V2Pt3Se5Te5 in #1 / PBEsol+DMFT / long-time d-shell moment in the paramagnet (maximum over sites) 1.393 μB / largest equal-time local magnetic moment of any d shell 2.162 μB
Hf2Co2Au(100) surface in #127, 6.9 Å film / HSE06 / electron work function 3.70 eV
Sn4SeS3C4N4F4 in #6 / r2SCAN+rVV10 / average S nearest-neighbor distance 1.611 Å / average Se nearest-neighbor distance 1.775 Å
WMo3Se4Te4 in #8 / HSE06+D3 / calculated minimum direct band gap 1.638 eV
Cu4Zn3Al2 in #164 / PBEsol / formation energy -0.13 eV per atom
Cs2CaCdI6(10-10) surface in #164, 14.3 Å film / r2SCAN+D4 / specific surface energy 0.11 J m⁻²
Ru3Pt5 in #123, substitutional Ag on the Ru site (Ag_{Ru}) (site 2 of 2), 16.7% Ag / rev-vdW-DF2 / average DOS within approximately ±0.4 eV of the Fermi level 1.296 states/eV per atom
LaPdIn(10-10) surface in #189, 13.1 Å film / PBEsol / specific surface energy 1.20 J m⁻²
Sc3MnS4 in #221 / r2SCAN / formation energy -1.85 eV per atom
Sr2Ca2MgAg in #2 / r2SCAN / density 2.802 g cm⁻³ / average nearest-neighbor distance 3.173 Å / cell length a 6.905 Å / unit cell dimension b 7.793 Å / c-axis length 9.761 Å / average nearest-neighbor distance around Ag (CN = 8) 3.337 Å
full-Heusler HfNi2Sn in #225, substitutional W on the Hf site (W_{Hf}), 1 in 8 / HSE06 / average DOS within approximately ±0.4 eV of the Fermi level 0.288 states/eV per atom
YSc2S3(10-10) surface in #164, 12.9 Å film / LDA (remark: doubtful: it includes the strain energy of another functional's geometry) / specific surface energy 1.53 J m⁻²
Sc2Ir3Zn(10-10) surface in #164, 11.5 Å film / HSE06 (remark: doubtful: it includes the strain energy of another functional's geometry) / specific surface energy 2.34 J m⁻²
Ag2SiAs2 in #122 / LDA / calculated band-gap energy 0.00 eV
MgScGa(10-10) surface in #194, 12.3 Å film / r2SCAN / electron work function 3.89 eV
Ti12AgZn3 in #123, substitutional Li on the Zn site (Li_{Zn}) (site 1 of 2), 1 in 6 / r2SCAN / ΔE_sub 1.93 eV